First-principles data

Calculations on polar o-Hf0.5Zr0.5O2 with 6.25% of the cations replaced by Ga and 1.56% of the O sites left vacant as compensation ((001) epitaxial film, biaxial strain of +2%, alloy modelled by one Hf15Zr15Ga2O63 SQS, spatially uniform switching via a tetragonal structure) with PBEsol (remark: not checked against measurements; the tetragonal structure is distorted) yield an energy barrier to polarisation reversal, ΔEb of 29.9 meV per formula unit, a ΔE between final and initial polarization states, E_final − E_initial, with dopants kept on their original sites of 26.6 meV per formula unit and a Ps along c (ΔP/2) of 38.0 μC/cm2.
With HSE06-D3//r2SCAN+rVV10, we obtain for PH3 on Si0.5Ge0.5(100)-(2×1):Cl, one Cl on every dimer atom (molecular adsorbate, areal density 0.82 nm⁻²) (remark: not checked against measurements; one random arrangement of the alloy) an energy of adsorption, negative when adsorption is favorable of -0.19 eV.
With ωB97M-V/C-PCM//B3LYP-D4, we obtain for Si–O bond cleavage in SiF3-OAs(OH)2 (a cluster model of As-doped oxide) by OH⁻ in aqueous solution (microsolvated by 3 extra waters, 1 mol/L etchant, associative route) (remark: this method missed its lab check) a complexation free energy at 25 °C (reactant complex minus separated reactants) of -33.8 kJ/mol, a relative Gibbs energy of TS1 (Si-O bond forming and H transfer, 25 °C, separated reactants taken as zero) of -19.9 kJ/mol, a relative free energy ΔG of the adduct IM1 at 25 °C (separated reactants taken as zero) of -93.9 kJ/mol, a Gibbs free energy of TS2 (Si–O bond formation) relative to the separated reactants at 25 °C of -53.2 kJ/mol, a ΔG of the second intermediate vs. separated reactants (adduct, 25 °C) of -59.0 kJ/mol and a free energy at 25 °C of the third activated complex (3 hydrogen transfers) with the separated reactants taken as zero of -22.0 kJ/mol.
Calculations on gaseous Ru(PH3)⁻ (doublet, anion of: (phosphine)ruthenium) with r2SCAN-D4//ωB97X-D3(BJ) (remark: a ground state's spin is unsure) yield a ΔEel(doublet → quartet) of 0.34 eV.
Calculations on La/Ta co-doped tetragonal Hf0.5Zr0.5O2 (P42/nmc) with 6.25% La and 6.25% Ta on the cation sites (0% biaxial strain relative to the polar phase's (001) plane, lowest-energy orientation for this phase, one Hf14Zr14La2Ta2O64 SQS cell) with PBEsol (remark: the same calculation in r2SCAN+rVV10 missed its lab check; the tetragonal cell is distorted, and is tetragonal only on average) yield a mean static dielectric constant at fixed strain of 58.6, a clamped out-of-plane static dielectric constant with the c axis lying in the film plane of 67.0, an ε_min^S (static, smallest principal value) of 21.8, a median principal value of the static relative permittivity tensor, constant strain of 59.5 and a largest principal static relative permittivity ε^S of 94.5.
Calculations on B-doped wurtzite GaN with B on 8.33% of cation sites ((0001) epitaxial film, biaxial strain of -3%, alloy modelled by one Ga44B4N48 SQS, spatially uniform P reversal passing through hexagonal BN-like layers) with HSE06 on r2SCAN+rVV10 geometries (remark: not checked against measurements) yield an energy barrier to polarisation reversal, ΔEb of 530.4 meV per formula unit.
With ωB97M-V//ωB97X-D3(BJ), we obtain for the gas-phase ion-pair formation e⁻ + GaCl2(dmp) → GaCl(dmp)⁺ + Cl⁻ + e⁻ (dmp: 3-dimethylaminopropyl) (remark: not checked against measurements) an Eth (thermochemical, 0 K) of 6.64 eV.
Calculations on the Σ3 (441)/(225)[1-10] asymmetric tilt grain boundary in fcc Ag with RPBE (remark: the same calculation in r2SCAN missed its lab check; sensitive to the k-points) yield a γGB of 0.170 J m-2.